- NH$_2$ on hydroxylated h-La$_2$O$_3$(0001) (10.0 OH/nm²), coverage 0.83 per nm², intact: r2SCAN+rVV10 (remark: one of several forms of this termination; the surface is metastable, as it has a lower form) shortest bond from adsorbate N to surface La 2.73 Å, shortest hydrogen bond (N-H···O, from the adsorbate's H to the acceptor) 2.14 Å, largest change in N-H bond length on adsorption 0.005 Å